AgMnO2(100) surface (C2/m, #12), 10.7 Å thick film; PBEsol+DMFT (remark: not the ground state); largest lasting moment of a d shell in the paramagnet: 3.903 μB; largest instantaneous moment of a d shell: 3.984 μB
FeC6N6H8O2 (C2/m, #12), Si_{N} defect (next to 2 C), 1 out of 12; PBEsol+DMFT; largest lasting moment of a d shell in the paramagnet: 3.800 μB; largest instantaneous moment of a d shell: 3.835 μB